Calculated properties

crystal & space group & case & method & remark & result \\
\hline
Ba3 Ca1 F8 & I4/mmm & neutral Ca_Ba (site 1 of 2), 24-site supercell, all Δμ = 0 relative to the elemental phases & PBEsol & doubtful: it relaxed to a cell whose proportions differ from the given one's by over 8% & energy of formation 0.26 eV \\
Ge1 Zr3 & P1 & neutral Zr_i, in the zirconium-rich limit, using a cell of 32 atoms & r2SCAN+D3(BJ)-ATM & doubtful: it includes the strain energy of another functional's geometry & energy of formation 3.09 eV \\
NbPd12Sn3 & P4/mmm & As substituting for Sn (site 2 of 2), 1 in 6 & r2SCAN & - & substitutional energy 1.35 eV \\
S2 Sn1 & I4_1/amd & Ge_S, substituted fraction x = 1/16 & r2SCAN & doubtful: the moment doesn't fit the electron count, so bands are partly filled on this k-mesh & M_tot per cell 0.667 μB; maximum spin magnetic moment on a single atom 0.218 μB \\
K3 Nb1 O2 S2 & Fmm2 & (110)-oriented surface, thickness t = 17.2 Å & HISS & - & calculated bandgap energy 4.26 eV \\
Cd3 Mg2 Se2 Te3 & I-4m2 & (100)-oriented surface, thickness t = 8.9 Å & WC & - & E_vac − E_VBM 5.66 eV \\
Ba2 Ga6 Pd1 Pt1 & R-3m & - & MACE-MPA-0 (machine-learned potential) & without LO-TO splitting & highest Γ-point phonon frequency 243 cm⁻¹ \\
C1 Hf1 N1 Nb1 & P3m1 & - & r2SCAN & - & a-axis lattice constant 3.122 angstrom; c lattice constant 10.85 angstrom; density ρ 10.79 g/cc; average nearest-neighbor distance 2.234 angstrom; shortest interatomic contact 2.216 angstrom \\
Ge1 Mg1 O8 P2 & C2/m & neutral V_Ge, 48-site supercell, all Δμ = 0 relative to the elemental phases & r2SCAN & - & energy of formation 11.45 eV \\
N3 Nb1 Ti1 Zr1 & I4mm & - & r2SCAN & - & DOS within ~0.2 eV of E_F 0.398 states/eV per atom \\
Cd4 Hg3 Mg1 S8 & P3m1 & neutral V_Cd (site 2 of 4), 48-site supercell, all Δμ = 0 relative to the elemental phases & GAM & doubtful: it includes the strain energy of another functional's geometry & energy of formation 3.67 eV \\
Bi2 Ni1 & Pa-3 & - & r2SCAN & - & DOS within ~0.4 eV of E_F 0.514 states/eV per atom \\
As2 Ba1 Pt2 & I4/mmm & (100)-oriented surface, thickness t = 4.5 Å & vdW-DF3-opt2 & doubtful: it includes the strain energy of another functional's geometry & surface energy σ 0.97 J m⁻² \\
Ca1 Si6 Sr9 & C2/m & Ba_Sr (4-fold site), substituted fraction x = 1/18 & PBEsol & - & DOS within ~0.4 eV of E_F 0.513 states/eV per atom \\
F4 Fe1 Mg1 & C2/c & (001)-oriented surface, thickness t = 7.1 Å & r2SCAN & - & surface energy σ 0.63 J m⁻² \\
As2 Cd1 Na4 & R-3m & (11-20)-oriented surface, thickness t = 10.2 Å & r2SCAN & - & calculated bandgap energy 0.85 eV \\
Fe1 Ir2 Rh1 & - & slab model of the (100) surface, approximately 8 Å in thickness, {110}-oriented in the parent tetragonal frame, chromium in place of the outermost iron & HSE06 & doubtful & workfunction 5.05 eV \\
CoBiAsO5 & P-1 & - & HISS & - & calculated largest E_g near the Fermi energy 4.994 eV; calculated HOMO-LUMO gap 4.994 eV; maximum spin magnetic moment on a single atom 2.715 μB \\
Ag2Si4BiAs5 & P1 & - & PET-OMAD-S (machine-learned potential) & - & G_VRH 24.64 GPa; VRH Young's modulus 65.10 GPa; highest zone-center phonon frequency of the computed cell 398.9 cm⁻¹; formation energy referenced to the Cc phases of AgSi2As3 and AgSi2Bi3 17.51 meV/atom; Poisson's ratio (Voigt–Reuss–Hill average) 0.321; longitudinal sound velocity v_l (polycrystalline) 4.156 km/s \\
TaCrGe & - & (10-10) film, about 12 Å thick (on the ordered crystal's own axes), with Zr for the outermost Ta & HSE06 & doubtful & workfunction 3.86 eV \\
C3 Ge2 Si3 & Amm2 & - & PBEsol & - & a-axis lattice constant 3.256 angstrom; b-axis lattice constant 6.827 angstrom; c lattice constant 9.560 angstrom \\
YAgSe2 & P-3m1 & (11-20) surface, 4.0 Å film & r2SCAN & - & surface energy σ 0.45 J m⁻² \\
Cd4 Hg4 S5 Se2 Te1 & Cm & - & SevenNet-0+D3(BJ) (machine-learned potential) & - & average volume per atom 27.5 Å³ per atom \\
Nb2W5C7 & P-6m2 & - & r2SCAN+SOC & - & E_form -0.22 eV per atom \\